crystal & case & functional & remark & result \\
\hline
Si$_3$H$_8$ on Ni/Si-terminated NiSi(111) with 0.6 iPr-dad nm⁻² preadsorbed & 1.54 nm² cell, iPr-dad: 1,4-diisopropyl-1,4-diazabutadiene & rev-vdW-DF2 & an adsorbed state may be short-lived & length of the Si–H bond in the adsorbed state 1.50 angstrom; silicon–silicon bond length in the adsorbate 2.35 angstrom \\
SiH$_3$Cl/C54-TiSi$_2$(111) (Si termination, I precoverage 5.9 nm⁻²) & 1.36 nm² cell & rev-vdW-DF2 & the layer has a lower arrangement that the search missed & length of the Si–H bond in the adsorbed state 1.49 angstrom; length of the Si–Cl bond in the adsorbed state 2.07 angstrom \\